PBE0-D3(BJ)//ωB97X-D3(BJ) predicts that the gas-phase protolysis Ru(EtCp)(dmpd) + HI → Ru(EtCp)I + Hdmpd (Hdmpd: 2,4-dimethyl-1,3-pentadiene, dmpd: 2,4-dimethylpentadienyl) (remark: the same calculation in ωB97M-V missed its lab check on transition metals' reaction enthalpies) has a molar reaction enthalpy ΔrH at T = 298 K of 86.3 kJ mol⁻¹.